At the MACE-MPA-0 (machine-learned potential) level, Rh5NiAl4 [P4/mmm] shows a second-order elastic constant C44 of 118.3 GPa, a νH of 0.296, an aggregate compressional wave velocity VP of 6.193 km s⁻¹, an aggregate shear-wave velocity VS of 3.331 km s⁻¹ and a θD from elastic constants of 466.2 K.
According to HSE06, the neutral point defect In_Al in orthorhombic ZrZnInAl [Pmmm] (pure-element reservoirs, 32-atom supercell) (remark: doubtful: it includes the strain energy of another functional's geometry) has a formation energy E_f of 0.4 eV.
According to MACE-MPA-0 (machine-learned potential), monoclinic NbTi2Sn2S10 [C2/m] (remark: doubtful: it includes the strain energy of another functional's geometry) has an E_form of -0.8 eV/atom.
According to PBEsol, the (100) surface of Fe2RhAu [I4/mmm] (3.8 Å film) has a magnetic moment per atom of 1.7 μ_B/atom.
At the EV93 level, the point defect Co_Mg in akimotoite (magnesium metasilicate) [R-3] (1 out of 8) (remark: doubtful) shows a computed maximum bandgap in the neighbourhood of the Fermi energy of 2.153 eV. Experimentally, undoped MgSiO3 (enstatite, Pbca) has a band gap of 8.8 eV (300 K, normal-incidence specular reflectance).
At the r2SCAN+rVV10 level, a 2D sheet of rhombohedral lithium hexachloroiridate(IV) (Li2IrCl6) [R-3] (thickness of 2 layers) shows a computed bandgap energy of 0.0 eV.
According to HSE06, a neutral Ge-on-Sn antisite (site 2 of 2) in SnGe2Si2 [Imm2] (30-atom cell, from the pure elements) (remark: doubtful: it includes the strain energy of another functional's geometry) has a formation energy E_f of -0.3 eV.
According to r2SCAN, Zr2N [I41/amd] has a D(E) averaged from about 0.2 eV below to about 0.2 eV above EF of 0.401 states/eV per atom.